Relaxed structures from a DFT study of the gas-phase silylation Pt(MeCp)(CH3)3 + Si2Cl6 → Pt(SiCl3)(MeCp)(CH3)2 + SiCl3CH3

They can include metastable forms and fragments. Learned potentials proposed many of the starting structures.

A free molecule (8 C, 3 Cl, 13 H, 1 Pt and 1 Si atoms, singlet), relaxed in ωB97X-D3(BJ):
26
pbc="F F F"
Pt -0.09 0.428 0.145
C 0.893 1.734 1.415
H 1.466 2.501 0.88
H 1.59 1.131 2.016
H 0.18 2.231 2.089
C 1.412 0.762 -1.233
H 1.035 0.608 -2.256
H 2.196 0.017 -1.023
H 1.854 1.763 -1.167
C 1.04 -2.679 -0.753
H 0.765 -3.743 -0.825
H 2.01 -2.611 -0.24
H 1.161 -2.292 -1.776
C -0.018 -1.919 -0.011
C -1.24 -1.41 -0.576
H -1.562 -1.529 -1.61
C -1.993 -0.795 0.476
H -2.972 -0.327 0.372
C -1.218 -0.856 1.666
H -1.511 -0.47 2.641
C -0.002 -1.569 1.364
H 0.796 -1.802 2.068
Cl -2.123 1.768 -2.425
Si -1.118 2.242 -0.692
Cl -2.556 2.928 0.611
Cl 0.007 3.887 -1.157
